Simulation summary

At the PBE+D3(BJ) level, ordered MgI₁.₂₅Br₀.₇₅ (Cm, no. 8) shows an average bond length from Br to its 3 closest atoms of 2.714 angstrom and an average bond length from I to its 3 closest atoms of 2.889 angstrom.